Simulation summary

Task: estimate the ωB97M-V/SMD//B3LYP-D4 result for the first transition state in the aqueous cleavage of the In-P bond of In(OH)2(H2O)-PH2 (a cluster model of InP) by acetic acid (3 further explicit waters, etchant at 1 mol/L, a path on which the metal first binds the new group; at this point: In-O forms).
Answer: Wiberg bond order between the central In and the leaving P 0.95, IAO partial charge of the central In 1.35 e, charge of the departing P atom in the intrinsic atomic orbital basis -0.23 e and forming-bond In–O Wiberg index 0.11